DFT results

compound & symmetry & system & method & remark & result \\
\hline
Dy$_2$O$_3$ & No. 206 & molybdenum at an interstitial site (Mo$_{\mathrm{i}}$) & r²SCAN & - & Bader charge of the Mo atom in charge state +6 2.76 e; Bader charge of the Mo atom in charge state +5 2.46 e; Bader charge of the Mo atom in charge state +4 2.12 e; Bader charge of the Mo atom in charge state +3 1.73 e; Bader charge of the Mo atom in charge state +2 1.33 e; Bader charge of the Mo atom in charge state +1 0.95 e \\
Mo(110) (one adatom) & - & added Mo atom (originally bonded to 4 Mo) carrying 3 HCOO, cell area 1.75 nm² & r²SCAN+rVV10 & a state may be metastable & Bader atomic charge of Mo 1.00 e; combined Bader charge of the ligands -3.46 e; outward shift of the Mo atom 0.08 Å; minimum bond length of the Mo atom to the surface 2.31 Å; number of surface bonds retained by the Mo atom 2 \\
4H-SiC & - & molybdenum at an interstitial site (Mo$_{\mathrm{i}}$) & r²SCAN & - & Bader charge of the Mo atom in charge state +4 1.00 e; Bader charge of the Mo atom in charge state +1 0.22 e; Bader charge of the Mo atom in charge state 0 0.02 e \\
t-HfO$_2$ & - & molybdenum at an interstitial site (Mo$_{\mathrm{i}}$) & r²SCAN & this charge state isn't settled & Bader charge of the Mo atom in charge state +6 2.69 e; Bader charge of the Mo atom in charge state +5 2.42 e; Bader charge of the Mo atom in charge state +4 2.11 e; Bader charge of the Mo atom in charge state +3 1.79 e; Bader charge of the Mo atom in charge state +2 1.46 e; Bader charge of the Mo atom in charge state +1 1.14 e \\
cubic diamond (C) & - & substitutional molybdenum (Mo$_{\mathrm{C}}$) & r²SCAN & - & Bader charge of the Mo atom in charge state +2 1.66 e; Bader charge of the Mo atom in charge state +1 1.52 e; Bader charge of the Mo atom in charge state 0 1.31 e; Bader charge of the Mo atom in charge state -1 1.05 e \\
diamond-cubic Ge & - & substitutional molybdenum (Mo$_{\mathrm{Ge}}$) & r²SCAN & this charge state isn't settled & Bader charge of the Mo atom in charge state -1 0.45 e \\
anatase (TiO$_2$) & - & molybdenum at an interstitial site (Mo$_{\mathrm{i}}$) & r²SCAN & this charge state isn't settled & Bader charge of the Mo atom in charge state +4 2.25 e; Bader charge of the Mo atom in charge state +2 1.79 e \\
α-AlF3 & R-3c & Mo on Al's site & r²SCAN & - & Bader charge of the Mo atom in charge state +3 3.29 e; Bader charge of the Mo atom in charge state +2 3.00 e; Bader charge of the Mo atom in charge state +1 2.64 e; Bader charge of the Mo atom in charge state 0 2.18 e; Bader charge of the Mo atom in charge state -1 1.56 e \\
HfSiO$_4$ & No. 141 & molybdenum substituting for silicon (Mo$_{\mathrm{Si}}$) & r²SCAN & - & Bader charge of the Mo atom in charge state +2 2.77 e; Bader charge of the Mo atom in charge state +1 2.47 e; Bader charge of the Mo atom in charge state 0 2.18 e; Bader charge of the Mo atom in charge state -1 1.82 e; Bader charge of the Mo atom in charge state -3 1.35 e; Bader charge of the Mo atom in charge state -4 1.14 e \\
cuprite Cu$_2$O & - & molybdenum substituting for copper (Mo$_{\mathrm{Cu}}$) & r²SCAN & this charge state isn't settled & Bader charge of the Mo atom in charge state +2 1.21 e \\
ceria (CeO2) & Fm-3m & Mo on Ce's site & r²SCAN & - & Bader charge of the Mo atom in charge state +2 2.82 e; Bader charge of the Mo atom in charge state 0 2.53 e \\
zinc-blende GaAs & F-43m & interstitial Mo & r²SCAN & - & Bader charge of the Mo atom in charge state +2 0.70 e; Bader charge of the Mo atom in charge state +1 0.54 e; Bader charge of the Mo atom in charge state 0 0.38 e \\
FeSi-type RuSi & No. 198 & molybdenum at an interstitial site (Mo$_{\mathrm{i}}$) & r²SCAN & may be far off, from a poor partition & Bader charge of the Mo atom in charge state +3 0.52 e; Bader charge of the Mo atom in charge state +2 0.50 e \\
MgAl2O4 spinel & Fd-3m & Mo on Mg's site & r²SCAN & - & Bader charge of the Mo atom in charge state -2 0.28 e \\
alpha-As$_2$Se$_3$ & - & molybdenum substituting for arsenic (Mo$_{\mathrm{As}}$), Wyckoff position 4e, coordinated by 3 Se at 2.43 Å on average & r²SCAN+rVV10 & - & Bader charge of the Mo atom in charge state +2 1.26 e; Bader charge of the Mo atom in charge state +1 1.19 e; Bader charge of the Mo atom in charge state 0 1.12 e; Bader charge of the Mo atom in charge state -1 1.15 e; Bader charge of the Mo atom in charge state -2 0.97 e \\